First-principles data

Al(CH3CH(CH2)CH3)3Cl on the Al termination of Al3Ti(110) was studied in rev-vdW-DF2 (remark: this method missed its lab check), where its formation energy referenced to solid Al and gas-phase CH₄, HCl and H₂ equals 5.19 eV.

Within r²SCAN+rVV10//rev-vdW-DF2, CHCCHCHCCHO adsorbed on W(110) (remark: the same calculation in rev-vdW-DF2 missed its lab check) is found to have a formation energy E_f with respect to gaseous CH₄, H₂O and H₂ of 3.64 eV.

Within optB88-vdW//rev-vdW-DF2, Mo(CH2CHCH2)3(CH2CHCH) adsorbed on Mo(110) (remark: the same calculation in rev-vdW-DF2 missed its lab check) is found to have a formation energy with Mo(s), CH₄(g) and H₂(g) as reference states of 7.65 eV.

Mo((CH3)3CN)2N adsorbed on Mo/N-terminated β-Mo2N(001) was studied in optB88-vdW//rev-vdW-DF2 (remark: the same calculation in rev-vdW-DF2 missed its lab check; the program warned about an electronic state), where its formation energy referenced to solid Mo and gas-phase CH₄, NH₃ and H₂ equals 3.09 eV.

interstitial O in amorphous In-Zn oxide (In:Zn = 1:3) (at a site where it rests at charge 0 as a peroxide ion, with O bonded to Zn at 2.12 Å, In at 2.16 Å, and O bonded to Zn at 1.99 Å, Zn at 2.04 Å, Zn at 2.13 Å, Fermi level at the conduction band minimum, against ½O2) was studied in DD-PBE0 (remark: a learned potential made the glass; not checked against measurements, and a related check on crystals missed; one site in one model), where its formation energy in charge state 0 equals 0.70 eV and its formation energy in charge state -2 equals -1.23 eV.

a-InGaZnO (In:Ga:Zn = 2:1:3) with one O atom replaced by F (at an O site originally bonded to Ga at 1.84 Å, Zn at 2.00 Å, Ga at 2.15 Å, In at 2.18 Å, Fermi level at the conduction band minimum, against ½F2 and ½O2) was studied in r2SCAN (remark: a learned potential made the glass; not checked against measurements; one site in one model), where its formation energy in charge state +1 equals -0.86 eV.

an interstitial N₂ molecule in a-InGaZnO of composition In:Ga:Zn = 1:3:2 (void-adjacent site where it sits as molecular N₂ in charge state 0, neither N bonded to a metal, EF at the CBM, relative to N₂ gas) was studied in HSE06 (remark: a learned potential made the glass; not checked against measurements; without dispersion; one site in one model), where its formation energy in charge state 0 equals 1.14 eV.

O interstitial in amorphous InGaZnO₄ (site with a peroxide local minimum at q = 0, O–cation distances 1.95 Å (Ga) and 2.16 Å (Ga) at one end, 1.99 Å (Zn) and 2.03 Å (Ga) at the other, EF = E_VBM + Eg, w.r.t. ½O₂) was studied in HSE06 (remark: a learned potential made the glass; not checked against measurements, and a related check on crystals missed; one site in one model; includes a lasting rearrangement of the glass), where its formation energy in charge state -2 equals -0.61 eV.